| formula | space group | case | method | remark | strong-absorption onset (α = 10 μm⁻¹) [eV] | spectral reflectance at 589 nm [%] | RI at 589 nm | extinction coefficient at 589 nm | RI at 193 nm | extinction coefficient at 193 nm | expt. |
|---|---|---|---|---|---|---|---|---|---|---|---|
| monoclinic YTiTa2O8 | P2, No. 3 | - | DFT (r2SCAN) | - | 4.445 | 14.66 | 2.225 | 0.165 | 2.369 | 1.308 | - |
| trigonal LaYAl2O6 | P-3m1, No. 164 | - | DFT-PBEsol | - | 4.666 | 12.27 | 2.079 | 0.000 | 2.397 | 0.922 | - |
| monoclinic Sc3AsS3 | Cm, No. 8 | - | DFT (r2SCAN) | - | 2.751 | 23.00 | 2.843 | 0.007 | 1.361 | 1.296 | - |
| orthorhombic Lu2O3 | Cmcm, No. 63 | biaxial ε_∥ = -2%, (010) plane | hybrid DFT (HSE06) | - | 5.323 | 11.78 | 2.045 | 0.000 | 2.435 | 0.264 | unstrained Lu2O3 (C, Ia-3): refractive index = 1.927 (at 589 nm) |
| cinnabar-type HgSe | P3221 | +3.6% shear strain between [11-20] and [1-100] | r2SCAN+rVV10 | - | 2.214 | 38.05 | 4.204 | 0.247 | 1.091 | 1.717 | unstrained HgSe (F-43m): refractive index = 3.46 (at 589 nm) |
| wurtzite-derived beta-CuGaO2 | - | under uniaxial strain of -0.8% in the [001] direction | mBEEF | - | 2.341 | 15.79 | 2.230 | 0.400 | 1.876 | 0.696 | - |
| MgGa2Te4 | P-42m | - | DFT (r2SCAN) | - | 2.224 | 28.66 | 3.250 | 0.398 | 1.567 | 2.437 | - |
| trigonal InSnO3 | P-31m, No. 162 | - | DFT-PBEsol | - | 2.634 | 16.76 | 2.347 | 0.274 | 1.801 | 0.848 | - |
| Li3AgLu4Te8 | P-3m1 | - | DFT (r2SCAN) | - | 2.220 | 33.81 | 3.753 | 0.298 | 1.757 | 2.112 | - |
| Sr2CrTaO6 | I4/m | - | GW (G₀W₀@r2SCAN) | not the ground state | 5.106 | 13.27 | 2.146 | 0.000 | 2.788 | 0.694 | - |
| monoclinic CuBSSe | Cc, No. 9 | biaxial ε_∥ = +0.8%, (100) plane | hybrid DFT (HSE06) | - | 3.856 | 21.81 | 2.752 | 0.000 | 2.333 | 1.771 | - |
| orthorhombic MgZrO3 | Amm2, No. 38 | - | M05-2X | - | 8.013 | 7.472 | 1.752 | 0.000 | 1.969 | 0.000 | - |